r²SCAN predicts that the Sm3Pd3Ga8(123) surface (Immm) has a r2SCAN-calculated energy of nondissociative adsorption of H2 of -0.20 eV.
r²SCAN predicts that Ca5Pb2O8 (Immm) has a G of 58 GPa and an E-modulus of 146 GPa.